Simulation summary

1. Na2Cd12Se2S13 (space group P1): r2SCAN+rVV10 bulk modulus B 50 GPa
2. CuPt-ordered Ga2SbAs (space group R3m): r2SCAN+rVV10 bulk modulus B 63 GPa
3. CsV2CTe2 (space group P4/mmm): r2SCAN bulk modulus B 47 GPa
4. Cd2CoO4 (space group Fd-3m): r2SCAN+U bulk modulus B 153 GPa
5. Ba2Mn2Be2As2Te3 (space group I-4m2): r2SCAN+rVV10 bulk modulus B 51 GPa
6. Li2Zn6FeGaO8(CO3)2 (space group Pc): r2SCAN+U bulk modulus B 110 GPa
7. FeCoAl2 (space group Imma): r2SCAN bulk modulus B 146 GPa
8. Mg2BPN4 (space group I-4): r2SCAN bulk modulus B 207 GPa
9. Hf5Nb7TeS5 (space group P4mm): r2SCAN bulk modulus B 97 GPa
10. Ba2MnAuTe2F3 (space group C2/m): r2SCAN+rVV10 bulk modulus B 34 GPa
11. ZrBeB (space group P63/mmc): r2SCAN bulk modulus B 177 GPa
12. CeMnCl6 (space group P2/c): r2SCAN+U bulk modulus B 19 GPa